DFT results

compound; symmetry; case; method; result
Ni₃(BO₃)₂ kotoite; -; (010) surface plane, terminated by O over a half layer of B, 2 O and 3 Ni, from the bulk band edges; HSE06 hybrid DFT; conduction band minimum below the vacuum level 4.10 eV
Ge4Te3Se; R3m; Tb on Ge's site, site 9b at 0.16 0.84 0.33, in the growth that favours it most; r2SCAN+rVV10 with HSE06 band edges; "E_f(q = +1, EF = E_VBM) 0.55 eV; E_f(q = 0, EF = E_VBM) 1.03 eV; E_f(q = -1, EF = E_VBM) 1.78 eV"
SrEr2S4; Pnma; -; r2SCAN meta-GGA; "nearest-neighbour Er–S distance 2.66 Å; nearest-neighbour Sr–S distance 3.07 Å"
PbTe₂; Pa3̄, no. 205; V_Pb⁰, Pb-rich growth conditions; r2SCAN+rVV10; "unrelaxed defect formation energy 0.93 eV; ΔM_tot 0.0 Bohr magnetons"